We ran r2SCAN on rhombohedral Ca6Al7 in No. 166 and found that its interband ε_2 at 3 eV is 9.1 and its interband ε_2 at 5 eV is 4.0.

We ran r2SCAN on cubic LaYZnIn in No. 216 and found that its interband ε_2 at 0.5 eV is 40, its interband ε_2 at 0.75 eV is 25, its interband ε_2 at 1 eV is 23, its interband ε_2 at 1.25 eV is 28, its interband ε_2 at 1.5 eV is 32 and its interband ε_2 at 2 eV is 23.

When tetragonal Sr2RhBiN in No. 123 is calculated with r2SCAN+rVV10, the interband ε_2 at 0.5 eV is 51, the interband ε_2 at 0.75 eV is 32, the interband ε_2 at 1 eV is 15, the interband ε_2 at 1.25 eV is 9.8, the interband ε_2 at 1.5 eV is 4.8 and the interband ε_2 at 2 eV is 4.6.

We ran r2SCAN on LuCuAs2 in P4/nmm and found that its interband ε_2 at 0.5 eV is 28, its interband ε_2 at 0.75 eV is 20, its interband ε_2 at 1 eV is 13, its interband ε_2 at 1.25 eV is 11, its interband ε_2 at 1.5 eV is 11 and its interband ε_2 at 2 eV is 13.

When monoclinic YMg2Au8 in No. 12 is calculated with r2SCAN, the interband ε_2 at 0.5 eV is 68, the interband ε_2 at 0.75 eV is 54, the interband ε_2 at 1 eV is 51, the interband ε_2 at 1.25 eV is 42, the interband ε_2 at 1.5 eV is 31 and the interband ε_2 at 2 eV is 18.

We ran r2SCAN on Lu5Pb3 in P63/mcm and found that its interband ε_2 at 0.5 eV is 24, its interband ε_2 at 0.75 eV is 21, its interband ε_2 at 1 eV is 20, its interband ε_2 at 1.25 eV is 19, its interband ε_2 at 1.5 eV is 17 and its interband ε_2 at 2 eV is 25.

We ran r2SCAN on tetragonal PtIn4Ga in No. 141 and found that its interband ε_2 at 0.5 eV is 74, its interband ε_2 at 0.75 eV is 41, its interband ε_2 at 1 eV is 27, its interband ε_2 at 1.25 eV is 22, its interband ε_2 at 1.5 eV is 27 and its interband ε_2 at 2 eV is 38.

When tetragonal Y2AgO2 in No. 139 is calculated with r2SCAN, the interband ε_2 at 3 eV is 2.6 and the interband ε_2 at 5 eV is 3.1.

We ran r2SCAN on orthorhombic CaPd6Au6 in No. 71 and found that its interband ε_2 at 0.5 eV is 89, its interband ε_2 at 0.75 eV is 45, its interband ε_2 at 1 eV is 27, its interband ε_2 at 1.25 eV is 21, its interband ε_2 at 1.5 eV is 17 and its interband ε_2 at 2 eV is 15.

We ran r2SCAN on HfPd6Pt5 in Immm and found that its interband ε_2 at 3 eV is 13 and its interband ε_2 at 5 eV is 6.3.

When Nb2MoMn in Fm-3m is calculated with r2SCAN, the interband ε_2 at 0.5 eV is 65, the interband ε_2 at 0.75 eV is 54, the interband ε_2 at 1 eV is 42, the interband ε_2 at 1.25 eV is 38, the interband ε_2 at 1.5 eV is 32 and the interband ε_2 at 2 eV is 29.

When rhombohedral Fe2Co4AlSi in No. 166 is calculated with r2SCAN, the interband ε_2 at 3 eV is 13 and the interband ε_2 at 5 eV is 6.1.

We ran r2SCAN on monoclinic ScHfAu6 in No. 12 and found that its interband ε_2 at 3 eV is 12 and its interband ε_2 at 5 eV is 12.

We ran r2SCAN on CaYGa2Al2 in P-3m1 and found that its interband ε_2 at 0.5 eV is 20, its interband ε_2 at 0.75 eV is 32, its interband ε_2 at 1 eV is 20, its interband ε_2 at 1.25 eV is 22, its interband ε_2 at 1.5 eV is 22 and its interband ε_2 at 2 eV is 16.

We ran r2SCAN on orthorhombic CuAgIn2 in No. 44 and found that its interband ε_2 at 0.5 eV is 29, its interband ε_2 at 0.75 eV is 50, its interband ε_2 at 1 eV is 43, its interband ε_2 at 1.25 eV is 45, its interband ε_2 at 1.5 eV is 31 and its interband ε_2 at 2 eV is 23.

When monoclinic Sc6Te2S in No. 12 is calculated with r2SCAN, the interband ε_2 at 3 eV is 8.2 and the interband ε_2 at 5 eV is 7.4.

We ran r2SCAN on La2Pd2Al3 in C2/m and found that its interband ε_2 at 0.5 eV is 78, its interband ε_2 at 0.75 eV is 53, its interband ε_2 at 1 eV is 37, its interband ε_2 at 1.25 eV is 28, its interband ε_2 at 1.5 eV is 23 and its interband ε_2 at 2 eV is 18.

When monoclinic Y3Au4Al2 in No. 12 is calculated with r2SCAN, the interband ε_2 at 3 eV is 7.2 and the interband ε_2 at 5 eV is 8.7.

When tetragonal TiCo2Ga5 in No. 139 is calculated with r2SCAN, the interband ε_2 at 0.5 eV is 34, the interband ε_2 at 0.75 eV is 33, the interband ε_2 at 1 eV is 32, the interband ε_2 at 1.25 eV is 24, the interband ε_2 at 1.5 eV is 26 and the interband ε_2 at 2 eV is 28.

When RbYbHfF7 in Cmcm is calculated with r2SCAN, the interband ε_2 at 0.5 eV is 0.39, the interband ε_2 at 0.75 eV is 4.0, the interband ε_2 at 1 eV is 2.0, the interband ε_2 at 1.25 eV is 0.09, the interband ε_2 at 1.5 eV is 0.08 and the interband ε_2 at 2 eV is 0.07.

When monoclinic Cu3Au4Al2 in No. 12 is calculated with r2SCAN, the interband ε_2 at 0.5 eV is 55, the interband ε_2 at 0.75 eV is 21, the interband ε_2 at 1 eV is 11, the interband ε_2 at 1.25 eV is 6.2, the interband ε_2 at 1.5 eV is 4.6 and the interband ε_2 at 2 eV is 7.8.

We ran r2SCAN on monoclinic LaRuAl11 in No. 12 and found that its interband ε_2 at 3 eV is 17 and its interband ε_2 at 5 eV is 6.7.

We ran r2SCAN on tetragonal SrZrTiIr2 in No. 119 and found that its interband ε_2 at 3 eV is 11 and its interband ε_2 at 5 eV is 13.

We ran r2SCAN on monoclinic Au4InSb in No. 13 and found that its interband ε_2 at 3 eV is 8.8 and its interband ε_2 at 5 eV is 4.9.